Computed values

We ran r²SCAN on PtSc2O5 in C2/c (nonmagnetic calculation) and found that its density ρ is 6.46 g/cm^3 and its cohesive energy Ec is 6.11 eV/atom. When Cu2RuTe3 in C2/m is calculated with r2SCAN+rVV10, the net spin moment is 0.00 Bohr magnetons per atom.